- Al2 Au2 La1 [I4/mmm]: DFT (r2SCAN) volume 21.0 Å³ per atom